Computed values

Task: estimate the r2SCAN+rVV10 result for a neutral Sn atom on Si's site in 4H-SiC(11-20) with an adlayer of H (simulation box cross-sectional area: 1.07 nm2).
Answer: Hirshfeld charge of the Sn atom (in the top atomic layer) 0.47 e, Hirshfeld charge of the Sn atom (in the second atomic layer) 0.47 e, Hirshfeld charge of the Sn atom (in the third atomic layer) 0.46 e, Hirshfeld charge of the Sn atom (in the fourth atomic layer) 0.45 e and Hirshfeld charge of the Sn atom (in the fifth atomic layer) 0.45 e